With r²SCAN+rVV10, we obtain for a Ru atom (in O3Ru; bonded to 3 O, and to 2 Si of the surface) of reacted RuO4 (split into O2Ru (on Si) and 2 × O (on Si)) on Si(100)-(2×1), with one H on each dimer atom (coverage 0.85 per nm²) (remark: other products may be lower) a shortest Ru-O bond distance of 2.06 Å, a max. Ru-O bond distance of 2.32 Å, a length of the shortest bond from ruthenium to surface silicon of 2.30 Å, a distance from Ru to the farthest surface Si atom bonded to it of 2.45 Å and a height h above the top non-H atom of the adsorbate-free slab of -0.4 Å.
With r²SCAN+rVV10, we obtain for a Ru atom (in O2Ru; bonded to 2 O, and to 2 Ru of the surface) of reacted RuO4 (split into O2Ru (on Ru) and 2 × O (on Ru)) on Ru(0001), with a quarter layer of O in hcp hollows (2×2) (coverage 0.99 per nm²) (remark: other products may be lower) a shortest Ru-O bond distance of 1.66 Å, a max. Ru-O bond distance of 1.77 Å, a length of the Ru–Ru bond to the surface of 2.58 Å and a height h above the top non-H atom of the adsorbate-free slab of 1.1 Å.
Calculations on a Ru atom (bonded to 4 O, and to O of the surface) of intact adsorbed RuO4 on dehydrated amorphous SiO2 surface exposing strained silicon atoms and bearing 1.4 free OH groups per square nanometer (surface coverage 0.69 nm⁻²) with r²SCAN+rVV10 (remark: one small patch, and a learned potential made the glass; the surface is metastable, as it has a lower form) yield a shortest Ru-O bond distance of 1.67 Å, a max. Ru-O bond distance of 1.80 Å, a Ru–O bond length to the surface of 2.29 Å and a height h above the top non-H atom of the adsorbate-free slab of 0.4 Å.
Calculations on a Ru atom (in O3Ru; bonded to 3 O, and to 2 Ru of the surface) of reacted RuO4 (split into O2Ru (on Al and Ru) and 2 × O (on Al and Ru)) on clean (110)-oriented RuAl surface (surface coverage 1.00 nm⁻²) with r²SCAN+rVV10 (remark: other products may be lower) yield a shortest Ru-O bond distance of 1.67 Å, a max. Ru-O bond distance of 2.28 Å, a shortest bond length Ru-Ru (to the surface) of 2.41 Å, a longest bond length Ru-Ru (to the surface) of 2.57 Å and a height h above the top non-H atom of the adsorbate-free slab of 2.0 Å.